Formula; Space group; System; Theory; Result
pyrite-type GeN2; Pa-3; uniaxial [111] strain of -3%; DFT (LDA); electron effective mass 0.47 electron masses
HfNbSi4C6; Cm; -; MACE-MPA-0 (machine-learned potential); lowest optical phonon at the zone centre (negative if imaginary) 103.0 cm⁻¹
Y2ScZn6Al6 intermetallic; Fmmm; -; DFT-PBEsol; calculated band gap 0.0 eV
FeIn4 intermetallic; Im-3m; -; DFT-PBEsol; volume 22 Å³ per atom